Calculated properties

Pt2CuAu (C2/m); r²SCAN; average Bader volume per Pt atom: 16.4 Å³; average Bader volume per Cu atom: 10.7 Å³; average Bader volume per Au atom: 16.5 Å³
TiCuAu (I4mm); r²SCAN; average Bader volume per Ti atom: 10.2 Å³; average Bader volume per Cu atom: 13.8 Å³; average Bader volume per Au atom: 21.1 Å³
magnesium tungstate (Pbcn); r²SCAN; average Bader volume per Mg atom: 4.8 Å³; average Bader volume per W atom: 8.9 Å³; average Bader volume per O atom: 13.3 Å³
Nd2B8O15 (P2/c); r²SCAN; average Bader volume per Nd atom: 15.9 Å³; average Bader volume per B atom: 1.1 Å³; average Bader volume per O atom: 11.4 Å³
Rh6In2Sn3B2 (P-62m); r²SCAN; average Bader volume per Rh atom: 17.5 Å³; average Bader volume per In atom: 19.2 Å³; average Bader volume per Sn atom: 18.0 Å³; average Bader volume per B atom: 6.9 Å³
Sc2Ni2Ga (C2/c); r²SCAN; average Bader volume per Sc atom: 11.4 Å³; average Bader volume per Ni atom: 18.2 Å³; average Bader volume per Ga atom: 19.5 Å³
C12H8Cl3NO2S (P-1); r2SCAN+rVV10; average Bader volume per C atom: 10.4 Å³; average Bader volume per H atom: 5.8 Å³; average Bader volume per O atom: 17.0 Å³; average Bader volume per N atom: 13.6 Å³; average Bader volume per S atom: 5.6 Å³; average Bader volume per Cl atom: 30.3 Å³
gallium triiodide (P21/c); r2SCAN+rVV10; average Bader volume per Ga atom: 15.9 Å³; average Bader volume per I atom: 48.3 Å³
Li4EuN2 (I41/amd); r²SCAN; average Bader volume per Li atom: 3.6 Å³; average Bader volume per Eu atom: 22.6 Å³; average Bader volume per N atom: 27.9 Å³
Sc2CrAlC (P4/mmm); r²SCAN; average Bader volume per Sc atom: 11.1 Å³; average Bader volume per Cr atom: 15.6 Å³; average Bader volume per Al atom: 28.2 Å³; average Bader volume per C atom: 14.6 Å³
RuPt (Pmmn); r²SCAN; average Bader volume per Ru atom: 13.2 Å³; average Bader volume per Pt atom: 15.5 Å³
K3Li2Ba3Al4O2(BO3)6F (P-62c); r²SCAN; average Bader volume per F atom: 16.0 Å³
LaScTe3 (Pnma); r2SCAN+rVV10; average Bader volume per La atom: 23.5 Å³; average Bader volume per Sc atom: 11.6 Å³; average Bader volume per Te atom: 38.6 Å³
Sr2Pt4Si2As (I-4m2); r²SCAN; average Bader volume per Sr atom: 16.8 Å³; average Bader volume per Pt atom: 25.2 Å³; average Bader volume per Si atom: 12.6 Å³; average Bader volume per As atom: 19.2 Å³
La4PtSn8 (Pmm2); r²SCAN; average Bader volume per La atom: 24.2 Å³; average Bader volume per Pt atom: 26.2 Å³; average Bader volume per Sn atom: 31.2 Å³
Au3ZnGa2 (Pmmn); r²SCAN; average Bader volume per Au atom: 20.9 Å³; average Bader volume per Zn atom: 12.2 Å³; average Bader volume per Ga atom: 13.3 Å³
CaHfZrIr2 (I-4m2); r²SCAN; average Bader volume per Ca atom: 14.6 Å³; average Bader volume per Hf atom: 16.0 Å³; average Bader volume per Zr atom: 15.4 Å³; average Bader volume per Ir atom: 32.4 Å³
D022 HfGa3 (I4/mmm); r²SCAN; average Bader volume per Hf atom: 14.9 Å³; average Bader volume per Ga atom: 17.4 Å³
Mn2IrO6 (Pnnm); r2SCAN+U; average Bader volume per Mn atom: 7.0 Å³; average Bader volume per Ir atom: 11.7 Å³; average Bader volume per O atom: 11.0 Å³
FeScO3 (P63cm); r2SCAN+U; average Bader volume per Fe atom: 8.5 Å³; average Bader volume per Sc atom: 8.4 Å³; average Bader volume per O atom: 12.9 Å³
Co2Rh3Pt2 (Cmmm); r²SCAN; average Bader volume per Co atom: 10.0 Å³; average Bader volume per Rh atom: 14.3 Å³; average Bader volume per Pt atom: 16.9 Å³
LaCeH2Se2 (P-6m2); r²SCAN; average Bader volume per La atom: 20.4 Å³; average Bader volume per Ce atom: 19.8 Å³; average Bader volume per H atom: 8.3 Å³; average Bader volume per Se atom: 29.9 Å³
C14 Laves phase KAu2 (P63/mmc); r²SCAN; average Bader volume per K atom: 18.2 Å³; average Bader volume per Au atom: 25.1 Å³
Sc2Pd9Ag (P4/mmm); r²SCAN; average Bader volume per Sc atom: 9.8 Å³; average Bader volume per Pd atom: 17.0 Å³; average Bader volume per Ag atom: 15.2 Å³